When an atomically thin sheet of S1 Se3 Sn2 is calculated with HSE06, the computed band gap is 1.52 eV. When Ge2 O1 Te1 Zr2 in #99 is calculated with HSE06, the computed band gap is 0.00 eV. In experiments on O4 Si1 Zr1 (amorphous), the band gap is 6.0 eV. When O4 Si1 Zr1 in #115 is calculated with PBE, the computed band gap is 2.08 eV. When Mg1 O2 Pd1 in #166 is calculated with LDA, the computed band gap is 0.00 eV.